First-principles data

With r²SCAN, we obtain for Al_Ti in a stack of (010)-oriented m-ZrO$_{2}$ between (001)-oriented TiN electrodes (topmost electrode plane facing the oxide at interface 1, 5 N + 1 O ligands, N$_{s}$ = 9.2×10¹³ cm⁻²) (remark: one site in one model; not checked against measurements) an E$_{form}$ at the electrode's E$_{F}$, chemical potentials from fcc Al and hcp Ti of 1.47 eV.

Calculations on interstitial hydrogen in an m-HfO$_{2}$(010) stack contacted on both sides by TiN(001) electrodes, with an O excess of 3.7 nm⁻² (d = 2.2 Å from the electrode's outermost plane, interface 1, 9.4×10¹³ cm^-2) with LAK (remark: one site in one model; not checked against measurements) yield a formation energy at the metal gate Fermi level, chemical potential from H$_{2}$ molecules of 0.16 eV.

With LAK, we obtain for the F_N defect in an MIM stack of orthorhombic Hf$_{0.5}$Zr$_{0.5}$O$_{2}$ between TiN(111) electrodes with an excess of 5.6 O/nm² (located in the electrode at a distance of 1.0 Å from interface #1, CN = 6 (Ti), areal concentration 6.3×10¹³ cm⁻²) (remark: one site in one model; not checked against measurements) a defect formation energy for electrons exchanged with the electrode Fermi level, with respect to F$_{2}$ and N$_{2}$ molecules of 0.46 eV.

With HSE06, we obtain for interstitial H in a stack of amorphous HfO2 between W(110) electrodes (8.7 Å from the electrode's outer plane at interface 1, in the amorphous HfO2, 8.8×10¹³ per cm²) (remark: one site in one model; includes a wider rearrangement of the stack; only one void was searched; not checked against measurements) a formation energy at the metal gate Fermi level, chemical potential from H$_{2}$ molecules of 0.24 eV.

Calculations on interstitial H in the stack Ru(0001)/amorphous SiO$_{2}$/Ru(0001), with 1.1 additional O/nm² (9.7 Å from the electrode surface plane at interface 1, inside amorphous SiO$_{2}$, 10.5×10¹³ cm⁻²) with HSE06 (remark: one site in one model; a lone defect's would differ; includes a false magnetism of the electrode; far spins add noise; only one void was searched; not checked against measurements) yield a formation energy at the metal gate Fermi level, chemical potential from H$_{2}$ molecules of 1.75 eV.